Simulation summary

first transition structure for solution-phase (water) oxidation of the Si–Ge linkage of Si(OH)2F–GeH3, a cluster model of SiGe, by H2O2, 3 further explicit waters, etchant at 1 mol/L, multistep oxidation; at this point: Si-O forms and H transfer
functional: ωB97M-V/SMD//B3LYP-D4
Wiberg bond order (WBO) of the silicon–germanium bond to the leaving group: 0.86
IAO partial charge of the central Si: 1.58 e
IAO charge on the leaving Ge: 0.12 e
Si-O WBO (bond being formed): 0.35

V_O defect in the interface region of HfSiO4 on Si(001), 2.9 Å into amorphous HfSiO4 from interface 2, the lower (001) face of Si against HfSiO4, site bonded to 3 Hf
functional: HSE
remark: one site in one model; includes a wider rearrangement of the stack; not converged with the cell's size; a lower structure may be missing; this method missed its lab check
+2/0 CTL with respect to the VBM of Si: 0.47 eV
E_CBM(Si) − ε(+2/0): 0.65 eV
+2/0 CTL referenced to the VBM of amorphous HfSiO4: 3.74 eV
EC − Et (+2/0, a-HfSiO4): 2.16 eV

monoclinic ZrO2 [P21/c], Pt on Zr's site, net spin 1 μB at charge -1 and 0 μB at charge -2, in a metastable form at charge -2
functional: HSE
remark: one charge is never the lowest (negative U); such barriers missed their lab check, and real ones can be far lower
ΔEb for electron capture, q = -1 (classical, from potential energy curves along the configuration coordinate): 0.03 eV
ΔEb for e⁻ capture (Marcus), initial charge state -1: 0.02 eV

(0001)-oriented wurtzite Al0.67Sc0.33N between short-circuited titanium-terminated TiN(111) electrodes, 8 cation planes thick, ordered alloy with zigzag chains of the rarer cation, rock-salt TiN strained to fit the film, single domain, with Y in place of all the outermost cations at its top interface, polarized toward the top interface
functional: LDA on r²SCAN+rVV10 geometries
remark: not checked against measurements; the electrode is strained by up to 5.6%; an interface reacted
normal component of the electric field within the film (negative if directed against the polarisation): 1.3 MV/cm

gas-phase ligand exchange Sc(Me-amd)Cp2 + Si2H6 → ScHCp2 + CH3NC(CH3)N(CH3)SiH2SiH3, Me-amd: N,N'-dimethylacetamidinate
functional: ωB97M-V//ωB97X-D3(BJ)
remark: not checked against measurements
H(products) − H(reactants) at 298 K: 139.8 kJ/mol
reaction Gibbs energy ΔrG at 100 °C and 1 bar: 134.7 kJ/mol
reaction Gibbs energy ΔrG at 200 °C and 1 bar: 132.9 kJ/mol
reaction Gibbs energy ΔrG at 300 °C and 1 bar: 131.2 kJ/mol
reaction Gibbs energy ΔrG at 400 °C and 1 bar: 129.3 kJ/mol

SiH2Cl2* dissociation into SiH2Cl* and Cl* on Si-terminated TaSi2(10-12) with 6.5 preadsorbed I atoms per nm², slab area 1.53 × 10⁻¹⁴ cm² per cell
functional: r²SCAN+rVV10//rev-vdW-DF2
remark: the same calculation in rev-vdW-DF2 missed its lab check on clean surfaces' barriers; the surface itself rearranges; an adsorbed state may be short-lived; the layer rearranges into a higher form than its reference, and a lower one may exist; the search may have missed a lower arrangement of the layer
ETS − E(separately adsorbed products): 0.87 eV

amorphous In-Ga oxide (In:Ga = 1:1), In atom (with a share of the trapped electrons; neighbours O at 2.20, 2.27, 2.37 and 2.40 Å; nearest metal Ga at 3.19 Å; 1.95 Å from the defect) at an O vacancy (charge 0; the missing O was bonded to 2 In and 2 Ga; nearest metals In at 2.0 Å, Ga at 2.0 Å, Ga at 2.4 Å, In at 2.9 Å and In at 3.4 Å)
functional: LAK on r²SCAN geometries
remark: such values missed their lab check, which had only other elements; a learned potential made the glass
¹¹⁵In quadrupole coupling C_Q (eQV_zz/h): 165 MHz
quadrupole asymmetry parameter η: 0.64

BCl3 adsorbed on bare GaSb(110), coverage 0.63 per nm², intact
functional: r²SCAN+rVV10
net atoms-in-molecules (Bader) charge on the adsorbate: -0.60 e
vacuum level shift upon adsorption: 0.38 eV